Formula, Space group, Case, Functional, Remark, Result
stibnite Sb2S3, Pnma, +2% uniaxial strain along [001], HSE06+D3, -, d_max from Sb to its first coordination shell 2.811 Å; mean lateral strain ε_lat -0.488 %
BeCdO₂, I4̄2d, at 6 GPa, HSE, -, calculated smallest direct gap 3.111 eV
LaNiO3, R-3c, -, BLYP, -, net magnetic moment μ 0.06 μB per atom
BNbO₄, F4̄3m, -, r2SCAN+D3(BJ), -, static dielectric constant ε_0 5.4
Ca2VN3, C2/c, on the lattice of Ca2NbN3, HSE, without LO-TO splitting, ω_max(Γ) 778 cm^-1
Ca₄BiS₂I, I4/mmm, -, TPSSh, -, calculated smallest direct gap 1.734 eV
YPd₂P₂, P4/mmm, -, PBEsol+DMFT, -, long-time d-shell moment in the paramagnet (maximum over sites) 0.024 Bohr magnetons; largest equal-time local magnetic moment of any d shell 0.732 Bohr magnetons; ratio of the quasiparticle effective mass to the band mass 1.016
YZr₂N₃, I4/mmm, +1% biaxial strain in the (001) plane, r²SCAN, -, lattice constant a 3.344 Å; length of lattice vector c 13.95 Å; density ρ 6.670 g/cm^3; mean NN distance 2.280 Å; shortest Y nearest-neighbour distance 2.365 Å; d_max from Y to its first coordination shell 2.391 Å